Computed values

When triclinic Te2O3F2 in P-1, #2 (uniaxial strain ε = +3.6% along [100]) is calculated with rev-vdW-DF2, the strong optical absorption onset E_onset at 10 μm⁻¹ is 3.525 eV, the optical reflectance for 589 nm light is 16.55 %, the real refractive index (589 nm) is 2.372, the k (589 nm) is 0.000, the real refractive index (193 nm) is 2.091 and the k (193 nm) is 1.413.
We ran BEEF-vdW on orthorhombic NiSc2Si4 in Ibam, #72 (remark: doubtful: it includes the strain energy of another functional's geometry) and found that its E_form is -0.41 eV atom⁻¹.
When tetragonal In2AuIr11Sc2 in I4/mmm, #139 (lattice fixed to that of Sc2Pt11AuIn2) is calculated with PBEsol, the calculated E_g is 0.00 eV.
When cubic TiSnBa2O6 in Fm-3m, #225 (-4.5% axial strain along [110] at fixed cross-section) is calculated with HSE06, the average distance from each atom to its closest neighbor is 2.110 Å, the minimum first-shell distance around Sn is 2.029 Å and the longest Sn bond length in the first coordination shell is 2.072 Å.
When monoclinic barium bismuth oxide in C2/m, #12 (under 3 GPa) is calculated with HSE06, the longest Bi bond length in the first coordination shell is 2.292 Å and the volumetric change is -2.347 %.
When triclinic C56H62Sn2 in P-1, #2 is calculated with SCAN+rVV10, the calculated minimum direct band gap is 1.395 eV.
We ran r²SCAN on triclinic Ni4Pt3PdMn6 in P1, #1 (remark: not the ground state) and found that its volume per atom is 13.8 Å³ per atom.
When orthorhombic NiRu3 in Pmm2, #25 ((001) biaxial strain, ε = +1.5%) is calculated with CHGNet 0.3.0 (machine-learned potential), the volume per atom is 13.4 Å³ per atom.